alpha-Sm in R-3m, no. 166 was studied in HSEsol (remark: 4f moments left out), where its spin moment of samarium equals 0.14 μB. Measurements on Sm (R-3m) find an ordered moment of 0.1 μB (rhombohedral, for Sm).
Within HSE06, rock-salt SmS (4f in valence) is found to have a spin moment of samarium of 5.86 μB.